When tetragonal HfY10N12 in I4mm is calculated with PBEsol, the heat of formation is -1.75 eV/atom. When BaThAs2 in R-3m is calculated with HSE06, the total magnetic moment per atom is 0.00 μB/atom. When monoclinic ThCu2Cs2S4 in C2/m is calculated with HSE06, the average volume per atom is 26.3 A^3/atom. We ran r2SCAN+rVV10 on the (221) surface of OsTeS in P213 (remark: may be polar) and found that its surface energy σ is 1.60 J/m^2.